r²SCAN molecular dynamics run on InGaZnO₄ (indium gallium zinc oxide), recoiling O atom, layered, ordered Ga/Zn sites, lattice constants b < a < c, 2 Ga + 2 Zn neighbours, 182 atoms, T = 0 K, PKA direction [0.73 1 0.09], 38° from the nearest bond direction, impact parameter 0.5 Å on the O atom 3.2 Å along the path (remark: this method missed its lab check in oxides; may be off, as a trajectory didn't conserve energy well; may depend on the k-points and the cell's size; from the kinematics of one head-on collision with a free atom) finished: threshold Xe ion energy for any lasting displacement damage = 38.7 eV, minimum incident electron energy to transfer the threshold displacement energy (any surviving defect) = 99.7 keV